Mg on Mo(100) in pseudomorphic registry; rev-vdW-DF2 (remark: the same calculation in r2SCAN+rVV10 missed its lab check on wetting); differential formation energy per atom of monolayer 1, unstrained bulk metal reference (wetting if negative): -1.19 eV; formation energy per atom of monolayer 2 relative to the unstrained bulk metal: 0.02 eV; formation energy per atom of monolayer 3 relative to the unstrained bulk metal: 0.05 eV; surface energy change Δγ at 1 ML, with the film metal referenced to its bulk: -1.92 J m-2; binding energy per atom of the first monolayer relative to free atoms (positive = bound): 2.56 eV; energy per atom to bury the first monolayer beneath the top substrate layer: 2.91 eV
pseudomorphically strained V thin film on an adsorbate-free W-terminated WC(0001) substrate; RPBE (remark: the same calculation in r2SCAN+rVV10 missed its lab check on wetting); differential formation energy per atom of monolayer 1, unstrained bulk metal reference (wetting if negative): 0.28 eV; formation energy per atom of monolayer 2 relative to the unstrained bulk metal: -0.19 eV; formation energy per atom of monolayer 3 relative to the unstrained bulk metal: 0.16 eV; surface energy change Δγ at 1 ML, with the film metal referenced to its bulk: 0.61 J m-2; binding energy per atom of the first monolayer relative to free atoms (positive = bound): 4.55 eV
pseudomorphic Cu on Fe(110); r2SCAN+rVV10 (remark: this method missed its lab check on wetting); differential formation energy per atom of monolayer 1, unstrained bulk metal reference (wetting if negative): -0.14 eV; formation energy per atom of monolayer 2 relative to the unstrained bulk metal: -0.03 eV; formation energy per atom of monolayer 3 relative to the unstrained bulk metal: 0.07 eV; surface energy change Δγ at 1 ML, with the film metal referenced to its bulk: -0.40 J m-2; binding energy per atom of the first monolayer relative to free atoms (positive = bound): 4.28 eV; energy per atom to bury the first monolayer beneath the top substrate layer: 0.44 eV
pseudomorphic Os on Pd(100); rev-vdW-DF2 (remark: the same calculation in r2SCAN+rVV10 missed its lab check on wetting); differential formation energy per atom of monolayer 1, unstrained bulk metal reference (wetting if negative): 1.49 eV; formation energy per atom of monolayer 2 relative to the unstrained bulk metal: -0.26 eV; formation energy per atom of monolayer 3 relative to the unstrained bulk metal: 0.42 eV; surface energy change Δγ at 1 ML, with the film metal referenced to its bulk: 3.11 J m-2; binding energy per atom of the first monolayer relative to free atoms (positive = bound): 7.22 eV; energy per atom to bury the first monolayer beneath the top substrate layer: -1.00 eV